TaB2 (P6/mmm), vacancy-assisted Ti migration, on the Ta sublattice, in a pair with one Ta vacancy; r2SCAN meta-GGA; net Bader charge of the Ti atom in the transition state: 1.41 e; transition-state titanium magnetic moment: 0.01 Bohr magnetons; saddle-point relaxation volume: 1.5 Å^3; shortest Ti–B separation in the transition-state geometry: 2.33 Å; shortest Ti–Ta separation in the transition-state geometry: 2.65 Å
hydroxylated wurtzite ZnO(10-10) slab with surface densities of 3.0 terminal OH, 3.0 bridging OH and 3.0 H2O per nm², Ti atom (in Cl3Ti; bonded to 3 Cl, and to 2 O of the surface) of the adsorbed product of the step O-H* + TiCl4 → O-TiCl3* + HCl, areal coverage of 0.75 per square nanometer; r2SCAN on r2SCAN+rVV10 geometries (remark: the product may have lower forms; less sure, as electrons probably drifted into a level that the hole pulls down); Bader charge of Ti with the core hole (hole charge included): 1.87 e; extra electrons in the adsorbate's Bader volumes with the core hole relative to the ground state (overestimate of charge transfer): 0.57
bare C54-TiSi2(001), surface Ti atom (bonded to H and 8 Si; 0.1 Å below the adsorbate-free surface's top heavy atom) beside intact adsorbed W(NtBu)2(NMe2)2, coverage 0.64 per nm²; r2SCAN on r2SCAN+rVV10 geometries (remark: the thin slab distorts; the surface is metastable, as it has a lower form; partly dissociated, with a bond stretched by over 18%; a bond of the surface opens); ground-state partial charge on Ti from Bader analysis: 1.23 e; Bader charge of Ti with the core hole (hole charge included): 0.83 e
bare TiN(100), surface Ti atom (bonded to 5 N, and to Si of the adsorbate; level with the adsorbate-free surface's top heavy atom) beside the adsorbed product of the step SiH(NMe2)3 → SiH(NMe2)2* + NMe2*, coverage 0.86 per nm²; r2SCAN on r2SCAN+rVV10 geometries (remark: the program warned about the relaxation's electronic state; the product may have lower forms); ground-state partial charge on Ti from Bader analysis: 1.79 e; Bader charge of Ti with the core hole (hole charge included): 1.41 e
an extra Ti atom in hydrogenated amorphous silicon nitride (SiN:H) with 20% H, charge +1, mean over cells' lowest sites; r2SCAN meta-GGA (remark: the glass is a bond-switching model); QB(Ti): 1.80 e; net spin moment: 1 Bohr magnetons
MgO (Fm-3m), Mg-site Na neighboring Mg-site Ti, charge +1, atom: Ti with 6 O at 1.93 to 2.04 Å, part of the defect; r2SCAN meta-GGA; ground-state q_Bader(Ti): 2.28 e
substitutional Ti on the Zr site in amorphous Cu50Zr50, average over sites; r2SCAN meta-GGA (remark: a learned potential made the glass); QB(Ti): 0.97 e; Bader volume of Ti: 13.4 Å^3; atomic magnetic moment of Ti: 0.9 Bohr magnetons; d_min(Ti–X), X = any neighbouring atom: 2.67 Å
bare Ti(0001) surface, surface Ti atom (bonded to 9 Ti, and to 2 N of the adsorbate; 0.2 Å above the adsorbate-free surface's top heavy atom) beside the adsorbed product of the step N2H4 → NHNH2* + H* (N2H4 dissociates at a bond to H), areal coverage of 0.84 per square nanometer; r2SCAN on r2SCAN+rVV10 geometries (remark: the product may have lower forms); ground-state partial charge on Ti from Bader analysis: 0.31 e; Bader charge of Ti with the core hole (hole charge included): -0.26 e
monoclinic HfO2(001) slab confined between the (001) faces of two Ti3AlC electrodes, Ti atom (bonded to 1 C at 2.13 Å, 4 Al at 2.68 to 3.00 Å and 1 Hf at 3.19 Å; 2.9 Å from the defect's centre; in the electrode's outer plane) at F on O's site (2.7 Å into the monoclinic HfO2(001) from the electrode's outer plane) in a stack; r2SCAN meta-GGA (remark: one small model of the interface; atoms move off their sites; the stack's own moments are left out); Bader partial charge q of titanium (ground state): 0.95 e